When MgCp2 adsorbed on amorphous SiO2 with 4.1 Si-CH3 per nm² (non-dissociative adsorption, θ = 0.69 nm⁻²) is calculated with r²SCAN+rVV10 (remark: not checked against measurements; one small patch, and a learned potential made the glass), the adsorption energy (negative if bound) is -0.51 eV.
We ran r²SCAN on r²SCAN+rVV10 geometries on 2H-WSe2 (P63/mmc) with P on 6.25% of the Se sites (2.0×10²¹ cm⁻³) (bulk layered crystal, periodic array of neutral dopants, at the undoped r2SCAN+rVV10 lattice, no spin-orbit coupling) (remark: not checked against measurements; the sampled k-points may miss some valleys) and found that its Fermi level below the valence band edge (undoped host with as many holes in jellium) is 0.461 eV.
When the reaction of [BF(OH)2-OH]⁻ with HF in water that breaks the B-O bond of the anion (microsolvated by 3 additional H2O, c(etchant) = 1 mol/L, dissociative path) is calculated with ωB97M-V/C-PCM//B3LYP-D4 (remark: this method missed its lab check; the change with temperature is unreliable), the log10 of the Eyring rate per bond in s⁻¹ (80 °C, 1 mol/L of etchant) is 7.9.
We ran GGA-PBEsol on α-Zr and found that its lattice constant a is 3.185 Å and its lattice constant c is 5.117 Å. Measurements on it find a = 3.231, c = 5.148 Å (α, hcp, 298 K).
When an O vacancy holding one H in amorphous In-Zn oxide (In:Zn = 1:1) (charge -1, with H bonded to Zn at 1.74 Å, Zn at 1.78 Å, and 2.52 Å from the nearest O) is calculated with r²SCAN (remark: a learned potential made the glass; this method's wavenumbers just missed their lab check), the highest harmonic wavenumber of H is 1189 cm-1 and the Bader charge of H is -0.46 e.
When the reaction AsH2* + H* → AsH* + H2(g) (elimination from an adsorbed fragment; the group's H leaves with the other site's H) at two bonded surface atoms (Si-AsH2 and Si-H) on otherwise H-terminated Si(110) (simulation cell of area 1.25 nm²) is calculated with HSE06-D3(BJ)//r²SCAN+rVV10 (remark: its k-points omit Γ, so the gap may be too wide; the path's product lies well above the lowest), the calculated gap of the thin slab with its surface states (after the step, with any gaseous product gone) is 1.46 eV, the highest occupied level of the slab (after the step, with any gaseous product gone, relative to vacuum) is -5.30 eV and the lowest unoccupied level of the slab (after the step, with any gaseous product gone, relative to vacuum) is -3.83 eV.
When the gas-phase dissociative electron attachment e⁻ + Ir(acac)(CO) → Ir(CO) + acac⁻ (acac: acetylacetonato) is calculated with ωB97M-V//ωB97X-D3(BJ) (remark: not checked against measurements), the thermochemical threshold energy at 0 K is 0.80 eV.
We ran a collision-limit estimate on ωB97M(2)//PBE0-D3(BJ) on the gas-phase reaction Ba(OAc)2 → Ba(OAc) + OAc (remark: not checked against measurements) and found that its log10 of an upper bound on the high-pressure rate constant in s⁻¹ (200 °C) is -38.6, its log10 of an upper bound on the high-pressure rate constant in s⁻¹ (300 °C) is -28.6 and its log10 of an upper bound on the high-pressure rate constant in s⁻¹ (400 °C) is -21.6.
When the Tc–Pd pair (neutral atoms, isolated) (zero of energy at infinitely separated atoms, lowest electronic state obtained) is calculated with scalar-relativistic CCSD(T) (remark: not checked against measurements), the interaction energy (0.4 Å apart) is 5478.8 eV, the interaction energy (0.45 Å apart) is 3881.8 eV, the interaction energy (0.5 Å apart) is 2845.8 eV, the interaction energy (0.6 Å apart) is 1627.4 eV, the interaction energy (0.7 Å apart) is 953.8 eV and the interaction energy (0.8 Å apart) is 551.7 eV.
When few-layer WSe2 (5 layers, AbA BaB AcA BaB AbA stacking order) (registry given bottom first, anions in caps) is calculated with HSE06 on r²SCAN+rVV10 geometries (remark: not checked against measurements), the valence band maximum relative to the vacuum above (at Γ) is -5.223 eV, the share of the valence band maximum on layer 1 from the bottom is 4 %, the share of the valence band maximum on layer 2 from the bottom is 25 %, the share of the valence band maximum on layer 3 from the bottom is 42 %, the share of the valence band maximum on layer 4 from the bottom is 25 % and the share of the valence band maximum on layer 5 from the bottom is 4 %.
We ran LAK on NaAuSn in Pnma (r2SCAN structure, axes b < a < c) and found that its ballistic conductance per area (across the (001) plane) is 0.299 ×10¹⁵ S/m², its ballistic conductance per area (across the (100) plane) is 0.224 ×10¹⁵ S/m², its ballistic conductance per area (across the (010) plane) is 0.340 ×10¹⁵ S/m², its ballistic conductance per area (across the (110) plane) is 0.310 ×10¹⁵ S/m², its ballistic conductance per area (across the (101) plane) is 0.276 ×10¹⁵ S/m² and its ballistic conductance per area (across the (011) plane) is 0.337 ×10¹⁵ S/m².
When the reaction NiOBr(g) + e⁻ → NiBr⁺(g) + O(g) + 2e⁻ is calculated with PBE0-D3(BJ)//ωB97X-D3(BJ) (remark: not checked against measurements; a ground state's spin is unsure), the thermochemical threshold energy at 0 K is 12.22 eV.
We ran DD-r²SCAN on Co on Al's site in alpha-Al2O3 in R-3c (in its lowest form at each charge) (remark: the supercell may bias an open shell's anisotropy; not checked against measurements) and found that its slope of the formation energy with tensile biaxial strain in the (001) plane (charge -1, Fermi level at the valence band top) is -259 meV/% and its slope of the formation energy with tensile strain under uniaxial stress along [100] (charge -1, Fermi level at the valence band top) is -91 meV/%.
When an In atom (bonded to 6 O at 2.10 to 2.28 Å) in a-In–Ga–Zn–O with cation ratio In:Ga:Zn = 1:1:2 (melt-quench model no. 3, without defects) is calculated with r²SCAN with semicore states (remark: such values missed their lab check, which had only other elements; a learned potential made the glass), the quadrupole coupling C_Q of ¹¹⁵In is 134 MHz.
We ran rev-vdW-DF2 on HMe-amd adsorbed on Al/Sc-terminated Al3Sc(111) (HMe-amd: N,N'-dimethylacetamidine) and found that its shortest bond from adsorbate N to surface Al is 1.92 Å, its shortest bond from adsorbate N to surface Sc is 2.29 Å, its shortest bond from adsorbate C to surface Al is 2.25 Å, its shortest bond from adsorbate C to surface Sc is 2.41 Å, its longest C-N bond length within the adsorbate is 1.50 Å and its C-C bond length within the adsorbate is 1.53 Å.
We ran HSE06 on r²SCAN geometries on an O atom (bonded to 2 In and 1 Zn; 2.68 Å from the defect) at interstitial H (charge -1; as H on metal; nearest metals Zn at 1.6 Å, Zn at 1.7 Å, In at 3.2 Å, In at 3.2 Å and Ga at 3.3 Å) in amorphous InGaZnO4 (a-InGaZnO4) (remark: such values missed their lab check; a learned potential made the glass; usually not the lowest form at this charge) and found that its quadrupole coupling C_Q of ¹⁷O is 5.17 MHz.
We ran RPBE//r²SCAN+rVV10 on the ligand transfer F* + BCl3 → Cl* + BFCl2, which hands Cl to the added Al atom (originally bonded to 5 F; already with 2 Cl in place of as many F) on α-AlF3(01-12) with one added AlF3 unit (1.92 nm² cell) (remark: r2SCAN+rVV10 missed its lab check on barriers; a higher saddle may lie on the way; other bonds change too; the barrier may be largely the molecule's release from another site) and found that its reverse barrier (from the adsorbed products) is 0.50 eV.
When the gas-phase dissociative electron attachment e⁻ + TaF4(OSiMe3) → TaF4 + OSiMe3⁻ is calculated with PBE0-D3(BJ)//ωB97X-D3(BJ) (remark: not checked against measurements), the thermochemical threshold energy at 0 K is 2.60 eV.
We ran r²SCAN-D4/SMD//B3LYP-D4 with 12 explicit outer waters on the acid ionization of [Cr(NH3)2(H2O)4]³⁺ in water to H⁺ and the conjugate base [Cr(NH3)2(OH)(H2O)3]²⁺ (remark: the same calculation in ωB97M-V/SMD missed its lab check; the method's mean absolute error on like measurements is 2.6 log units) and found that its pKa at 25 °C is 2.3.
When interstitial H in non-crystalline In-Ga oxide of metal ratio In:Ga = 1:2 (charge: -1, H–Ga bonds: 1.63 Å and 1.95 Å, nearest O to H: 2.44 Å) is calculated with r²SCAN (remark: a learned potential made the glass; this method's wavenumbers just missed their lab check), the highest harmonic wavenumber of H is 1676 cm-1 and the Bader charge of H is -0.47 e.
When a full inhibitor layer of acetic acid (bound by AcOH + OH* → C2H3O2* + H2O) on wz-CoO(0001) with 5.7 bridging OH nm⁻², as a model of the native oxide on cobalt (in-plane cell area 1.40 nm², areal density of 5.7 molecules/nm²) is calculated with r²SCAN+rVV10, the diameter of the widest opening once the most weakly held molecule is removed is 4.0 Å, the fraction of the surface covered by the molecules' van der Waals spheres is 0.84, the diameter of the widest opening is 1.4 Å and the mean height of the molecules' top atoms above the surface is 3.0 Å.
When the Σ19 (32-50) twin boundary in WC-type MoP is calculated with RPBE (remark: not checked against measurements), the work of separation is 3.12 J/m².
We ran RPBE//rev-vdW-DF2 on the reaction IrH(PF3)4(g) + CH3OH(g) + 7/4 O2(g) → Ir(s) + 4 PF3(g) + CO2(g) + 5/2 H2O(g) (remark: this method missed its lab check, putting depositions too far uphill) and found that its electronic reaction energy is -5.81 eV, its reaction free energy with each gas at 1 bar (200 °C) is -8.71 eV, its reaction free energy with each gas at 1 bar (300 °C) is -9.28 eV and its reaction free energy with each gas at 1 bar (400 °C) is -9.84 eV.
When the reaction Rh(acac)* + H* → Rh* + Hacac* on Al/Rh-terminated RhAl(110) (Hacac: acetylacetone (enol), acac: acetylacetonate) is calculated with optB88-vdW//rev-vdW-DF2 (remark: this method puts whole depositions too far uphill), the reaction energy (each species adsorbed separately) is 0.89 eV.